{"formula": "the reaction CH3CH2I* → C2H5* + I* on Rh(111) precovered with 6.0 Cl per nm²", "case": "1.01 nm² cell", "xc": "harmonic transition-state theory on r2SCAN+rVV10//rev-vdW-DF2", "remark": "the same calculation in rev-vdW-DF2 missed its lab check on clean surfaces' barriers; the slab's lower magnetic state isn't used", "log₁₀ of the forward rate constant k_f (s⁻¹) at 200 °C": 2.6, "log₁₀ of the forward rate constant k_f (s⁻¹) at 300 °C": 4.3, "log₁₀ of the forward rate constant k_f (s⁻¹) at 400 °C": 5.4, "log10 of the reverse rate constant in s⁻¹ at 300 °C, per site at unit coverages": -2.7}
{"formula": "(01-12) TaN surface", "sg": "No. 187", "case": "WC-type structure, 16.3 Å slab, cut between atomic planes 0.42 Å apart, with N outermost on one side and Ta on the other, reconstructed in a cell of 2.94 × 11.69 Å, on the side cut with N outermost, for the N atom 0.67 Å below the outermost atom", "xc": "r2SCAN", "remark": "r2SCAN probably overstates the clean faces' magnetism", "partial charge from Bader analysis [e]": -1.60, "minimum N-Ta distance [angstrom]": 2.092, "atomic moment μ_at [μ_B]": 0.00}
{"formula": "Ru", "sg": "No. 194", "case": "random substitution of ruthenium by germanium, c = 3.1/100 per lattice site", "xc": "r2SCAN on PBEsol geometries", "Fermi-level DOS per atom [states/(eV atom)]": 0.77}
{"formula": "Zr", "sg": "No. 194", "case": "substitutional Be impurity (Be_Zr)", "xc": "r2SCAN", "local magnetic moment on Be [μ_B]": 0, "Ω_rel [Å^3]": -14.4, "minimum Be-Zr distance [angstrom]": 3.07}
{"formula": "elementary step *CH3C(CH2)N → *CH3C(CH)N + *H on the Ni/Si-terminated (010) facet of NiSi in the cell setting with b < a < c", "xc": "optB88-vdW//rev-vdW-DF2", "remark": "not checked against measurements", "surface reaction energy ΔE, each adsorbate in its own cell [eV]": 0.17}
{"formula": "an O vacancy near the interface of HfSiO4 on Si(001)", "case": "0.7 Å into the amorphous HfSiO4 from interface 2, the lower (001) face of Si against HfSiO4, at a site bonded to 2 Hf + 1 Si", "xc": "HSE06", "remark": "one site in one model", "total spin magnetization in charge state +2 [μ_B]": 0.00, "shortest Hf-Hf distance across the vacancy in charge state +2 [angstrom]": 3.24}
{"formula": "F solute at the Σ = 27 (115)[1-10] symmetrical tilt boundary in face-centred cubic Cu", "case": "solute in place of Cu, solute density per area 1.0 nm⁻²", "xc": "r2SCAN", "remark": "may depend on the cell's size", "minimum F-Cu distance [angstrom]": 2.12, "Bader charge of the F solute [e]": -0.76, "normal expansion relative to the clean grain boundary [angstrom]": 0.00}
{"formula": "clean (0001) surface of hexagonal La2O3", "case": "Cl atom (bonded to Hf) of intact adsorbed HfCl4, at a coverage of 0.83/nm²", "xc": "PBEsol ΔSCF on r2SCAN+rVV10 geometries", "remark": "its lab check passed, but had no case like this; a little less sure, as it converged slowly", "Cl 2p3/2 binding energy (referenced to the vacuum level of the adsorbate-free surface, calibrated to one measured line) [eV]": 203.28}
{"formula": "Co(0001) (clean)", "case": "band of the skeletal bend at C bonded to two C, Co and N (mixed with the skeletal bend at CH bonded to two C and Co; the 2nd highest in wavenumber of 3 such; one mode per cell) at the reacting site after the step aniline → NHPh* + H* (aniline dissociates at a bond to H), 0.8 nm² per periodic cell", "xc": "r2SCAN+rVV10", "remark": "such values missed their lab check in r2SCAN+rVV10; the product may have lower forms", "vibrational frequency in the harmonic approximation [1/cm]": 508, "harmonic frequency ω of the deuterated analog (D for H) [1/cm]": 476}
{"formula": "Nb2N", "sg": "P-31m", "case": "F migration by the interstitial mechanism, in the fastest direction, within the (001) plane", "xc": "r2SCAN + harmonic transition-state theory", "remark": "not checked against measurements; the barrier for three-dimensional diffusion is at rougher settings; one hop wasn't confirmed by a DFT saddle, so a barrier may be higher", "base-10 logarithm of the diffusivity D (m²/s) at 100 °C": -15.2, "base-10 logarithm of the diffusivity D (m²/s) at 400 °C": -11.4, "base-10 logarithm of the diffusivity D (m²/s) at 800 °C": -9.7, "activation energy for diffusion from the Arrhenius slope at 400 °C [eV]": 0.63, "log₁₀ of the diffusivity prefactor in m²/s at 400 °C": -6.6}
{"formula": "single Ge adatom on clean InP(110)", "xc": "transition-state theory on r2SCAN+rVV10", "remark": "this method missed its lab check on barriers; the prefactor is assumed, and may be tenfold off", "surface-diffusion hop rate per path, second-lowest-barrier direction, 25 °C [s⁻¹]": 6.9, "surface-diffusion hop rate per path, second-lowest-barrier direction, 100 °C [s⁻¹]": 1500, "surface-diffusion hop rate per path, second-lowest-barrier direction, 250 °C [s⁻¹]": 690000, "surface-diffusion hop rate per path, second-lowest-barrier direction, 400 °C [s⁻¹]": 2.1e+07}
{"formula": "freestanding (100)-oriented film of TiO2 in the α-PbO2 structure (Pbcn, 6 cation layers thick)", "case": "HF adsorbed on both surfaces at 1 per 27 Å² each, indexed to lattice parameters 4.5, 5.5 and 4.9 Å", "xc": "r2SCAN+rVV10", "remark": "not checked against measurements", "interlayer spacing between cation layers 1 and 2 (numbered from the surface, averaged over both faces) [angstrom]": 2.272, "interlayer spacing between cation layers 2 and 3 (numbered from the surface, averaged over both faces) [angstrom]": 2.261, "interlayer spacing between cation layers 3 and 4 (numbered from the surface, averaged over both faces) [angstrom]": 2.265}
{"formula": "splitting of surface-bound H2O into surface-bound OH and H on the molybdenum (110) surface already carrying 2.3 ethylcyclopentadienyl ligands per square nanometer", "case": "slab cell with a surface area of 1.75 nm²", "xc": "harmonic transition-state theory on RPBE//rev-vdW-DF2", "log10 of the reverse rate constant in s⁻¹ at 300 °C, per site at unit coverages": -0.3}
{"formula": "Si(001)–SiO2 interface model 3", "case": "Si vacancy with added H (charge 0; spin moment 1 μB; 3.0 Å into the Si from the interface; nearest its centre are H at 0.6 Å, Si at 1.8 Å and Si at 2.1 Å) in a stack", "xc": "PBEsol on HSE06 geometries", "remark": "atoms' shifts narrowly missed their lab check; one small model of the interface; atoms move off their sites", "defect-induced initial-state Si 2p binding-energy shift for one atom 3.6 Å from the defect center (lower-valued of 2 site types at that distance) [eV]": 0.00, "defect-induced chemical shift of the silicon 2p binding energy (initial state, one atom, higher-valued of 2 environments at 3.6 Å from the defect centre) [eV]": 0.11, "defect-induced initial-state Si 2p binding-energy shift for one atom 3.7 Å from the defect center (lower-valued of 2 site types at that distance) [eV]": -0.11, "defect-induced chemical shift of the silicon 2p binding energy (initial state, one atom, higher-valued of 2 environments at 3.7 Å from the defect centre) [eV]": 0.25, "defect-induced initial-state Si 2p core-level shift for one atom 3.8 Å from the defect center [eV]": 0.08, "defect-induced initial-state Si 2p binding-energy shift for one atom 3.9 Å from the defect center (lower-valued of 2 site types at that distance) [eV]": -0.05}
{"formula": "CoAl", "sg": "No. 221", "case": "argon trapped by the cobalt vacancy, Ar adjacent to 8 Al and 6 Co", "xc": "r2SCAN", "remark": "not checked against measurements; run without spin, though r2SCAN would give the crystal moments; the small cell strains the interstitial, raising its energy", "binding energy of interstitial argon to the vacancy excluding ZPE (positive for attraction) [eV]": 5.29, "interstitial Ar–vacancy binding energy including zero-point energy (positive = attractive) [eV]": 5.32}
{"formula": "AbC CaB-derived ZrSSe/PtSe2 bilayer with the upper ZrSSe layer translated by 5/12 of the long diagonal, S-Zr-Se from the bottom", "case": "upper-case anion and lower-case cation sites, lettered from below, strained to a common lattice, AbC AbC located at 1/3", "xc": "r2SCAN+rVV10", "remark": "not checked against measurements", "interlayer sliding energy measured from the AbC AbC registry [meV per unit cell]": 13.03, "interlayer spacing d (between the facing atomic planes) [angstrom]": 3.076, "electrostatic potential difference (vacuum above minus vacuum below) [mV]": -51.4}
{"formula": "am-SiO2 with a surface OH concentration of 4.1 per nm²", "case": "Cl atom (in ClP; bonded to P) of the adsorbed product of the step O-H* + O-PCl2* → (O)2PCl* + HCl (earlier: PCl3 binds at O-H and loses Cl as HCl), at a coverage of 0.69/nm²", "xc": "r2SCAN+rVV10", "remark": "one small patch, and a learned potential made the glass; the surface is metastable, as it has a lower form; the product may have lower forms", "d(Cl–P) [angstrom]": 2.11, "height z (z = 0 at the top heavy atom of the adsorbate-free surface) [angstrom]": 1.5}
{"formula": "diamond cubic Si", "sg": "Fd-3m", "case": "Ga on Si's site next to interstitial Cr, charge 0, spin 5/2, about C3v symmetry, nucleus: Si with 4 Si at 2.32 to 2.42 Å and 1 Cr at 2.50 Å, 2.5 Å from the atom with the most spin, mean of 3 alike", "xc": "DD-PBE0 on HSE06 geometries", "Voronoi spin population of the atom [electrons]": 0.107}
{"formula": "wurtzite Al0.75Sc0.25N with silicon substituted on 6.25% of cation sites and a compensating cation-vacancy concentration of 2.08% of cation sites", "case": "film orientation (0001), -2% biaxial strain, single quasi-random Al32Sc12Si3N48 supercell, lowest unconstrained path located for switching 48 formula units", "xc": "HSE06 on r2SCAN+rVV10 geometries", "remark": "not checked against measurements", "transition-state energy for polarization switching, relative to the initial polar state [meV per formula unit]": 69.4}
{"formula": "Ta2N", "sg": "No. 164", "case": "freestanding 1.87 nm thick membrane with (01-11) surface orientation, made, 24 atomic layers thick, Ta surface and N subsurface layers on each side, 0.18 Å apart before relaxation", "xc": "RPBE on rescaled r2SCAN geometries", "remark": "this method missed its lab check on elements' work functions", "workfunction ϕ [eV]": 3.66}
{"formula": "gas-phase ligand-exchange reaction Nb(CH3)3Cl2 + Zn(C2H5)2 → Nb(C2H5)(CH3)2Cl2 + Zn(C2H5)(CH3)", "xc": "r2SCAN-D4//ωB97X-D3(BJ)", "remark": "not checked against measurements; a lower saddle may exist", "activation enthalpy ΔH‡ at 298 K for the singlet pathway from isolated reactants [kJ/mol]": 19.4}
{"formula": "β-ZrF4(100) with one added ZrF4 unit", "case": "reaction Zr* + DME(g) → Zr(DME)* (DME = 1,2-dimethoxyethane) at the added Zr atom (originally bonded to 6 F), 1.54 nm² cell", "xc": "RPBE//r2SCAN+rVV10", "remark": "not checked against measurements", "reaction energy of ligand uptake [eV]": -0.34}
{"formula": "gas-phase ligand exchange Ir(cod)Cp + Al(CH3)3 → Ir(CH3)(cod) + Al(CH3)2Cp", "case": "cod: 1,5-cyclooctadiene", "xc": "transition-state theory with Eckart tunneling on PBE0-D3(BJ)//ωB97X-D3(BJ)", "remark": "not checked against measurements; in ωB97M-V at 300 °C it's limited by the products' separation, so only an upper bound; part of the path wasn't followed, so the barrier may be higher", "log₁₀ of the rate coefficient in cm³ molecule⁻¹ s⁻¹ at 100 °C in the high-pressure limit": -32.3, "log₁₀ of the rate coefficient in cm³ molecule⁻¹ s⁻¹ at 200 °C in the high-pressure limit": -27.2, "log₁₀ of the rate coefficient in cm³ molecule⁻¹ s⁻¹ at 300 °C in the high-pressure limit": -23.8, "log₁₀ of the rate coefficient in cm³ molecule⁻¹ s⁻¹ at 400 °C in the high-pressure limit": -21.5}
{"formula": "the reactant complex of the gas-phase protolysis PtF6 + CH3CH(CH3)OH → Pt(CH3CH(CH3)O)F5 + HF", "case": "triplet", "xc": "ωB97X-D3(BJ)", "S − S(separated reactants) at 298 K and 1 bar [J/(mol K)]": -138.3, "Hirshfeld charge of the first reactant fragment [e]": -0.51, "sum of atomic spin populations over the first reactant": 1.00}
{"formula": "α-Al2O3", "case": "interstitial Ag atom (Ag_i), spin state with total moment 2 μB for defect charge +3 and 1 μB for defect charge +2", "xc": "HSE06", "remark": "the same atoms are lower as another defect; such values missed their lab check", "0 K emission peak width (FWHM) for capture of a CBM electron by the +3 charge state [eV]": 0.74}
{"formula": "hydrogen interstitial close to the amorphous La2O3/amorphous HfO2 interface", "case": "inside the amorphous La2O3 film, 5.3 Å off interface 2, +1 state bonded to 1 lanthanum and 1 oxygen, -1 state bonded to 3 lanthanum", "xc": "HSE06", "remark": "one site in one model; a metastable level; includes a wider rearrangement of the stack; the H stays a proton, with its electrons on the stack's own atoms; this method missed its lab check; includes rebonding", "energy of the vertical 0 → -1 charge transition level measured from the valence band edge of amorphous La2O3 [eV]": 4.78, "relaxation energy after the vertical transition from charge 0 to -1 [eV]": 2.86, "energy of the vertical -1 → 0 charge transition level measured from the valence band edge of amorphous La2O3 [eV]": -0.30, "relaxation energy after the vertical transition from charge -1 to 0 [eV]": 2.23, "mass-weighted displacement ΔQ between charge states 0 and -1 [amu^½ Å]": 17.6}
{"formula": "ZnTe", "sg": "F-43m", "case": "in shear on (111) along [1-10], other stresses relaxed", "xc": "r2SCAN", "length of the most stretched Zn–Te bond at 38.5% shear strain [angstrom]": 2.784, "length of the most stretched Zn–Te bond at 42% shear strain [angstrom]": 2.811, "length of the most stretched Zn–Te bond at 45.5% shear strain [angstrom]": 2.848}
{"formula": "a C dangling bond (backed by three Si) with added OH near the interface of Al2O3 on 4H-SiC(0001)", "case": "1.1 Å into the 4H-SiC from interface 2, the C face, (000-1), of 4H-SiC against Al2O3", "xc": "HSE06", "remark": "one site in one model; the passivant also bonds to other atoms; the passivant doesn't stay bonded at the defect; the defect moves or rebonds away from this site; its depth differs with its charge; this method missed its lab check", "Fermi contact term of the C-13 hyperfine interaction on the highest-spin-density atom, charge state +1 [MHz]": 10.1}
{"formula": "unsupported (110) slab of rutile SnO2 (space group P42/mnm) containing 6 cation layers", "case": "2 × 1 lateral cell, no adsorbates, 2 N-for-O substitutions and 1 O vacancy per 43 Å² of cell area, dopants in the outermost cation plane", "xc": "r2SCAN on r2SCAN+rVV10 geometries", "remark": "not checked against measurements", "N solution energy E_sol (NH3 as source, H2O as by-product) [eV per N]": 1.780, "ΔE_vac(doped) − ΔE_vac(undoped) with ΔE_vac taken as dopant-side face minus far face [eV]": -0.50}
{"formula": "HfO2", "sg": "No. 29", "case": "native O interstitial (O_i), charge 0, at a 3-fold site of O, C1 symmetry, local vibrational mode: the only one, mainly a stretch of O-O", "xc": "r2SCAN", "fraction of the mode's kinetic energy localized on the defect's O atom": 0.54, "squared amplitude of the normalized mass-weighted eigenvector on one O atom at a distance of 1.45 Å from the defect O": 0.44}
{"formula": "gaseous RuFCl", "case": "name: chlorofluororuthenium", "xc": "G0W0@ωB97X-D3(BJ)//ωB97X-D3(BJ)", "remark": "not checked against measurements", "binding energy of occupied level 13, counted from the highest, with levels of like energy grouped [eV]": 24.7, "binding energy of occupied level 14, counted from the highest, with levels of like energy grouped [eV]": 35.1}
{"formula": "[Cd(C2H4NO2)2(H2O)2](aq)", "case": "octahedral, singlet, ligand bound by 2 amine N and 2 carboxyl O; ligand, in any protonation state: glycinate", "xc": "B3LYP-D4/C-PCM with 12 explicit outer waters", "mean coordination bond length ⟨Cd–N(amine)⟩ [angstrom]": 2.300, "average Cd–O(carboxyl) bond length [angstrom]": 2.426, "mean Cd–O(H2O) bond length [angstrom]": 2.385, "number of solute–outer water hydrogen bonds with the solute as donor": 5, "number of H-bonds accepted from outer-shell waters": 8}